Simulation summary

compound & symmetry & method & Bader volume averaged over Tl sites [Å3] & Bader volume averaged over Te sites [Å3] & Bader volume averaged over S sites [Å3] \\
\hline
Tl$_3$TeS$_3$ & C2/m & r2SCAN+rVV10 & 32.3 & 30.3 & 26.6 \\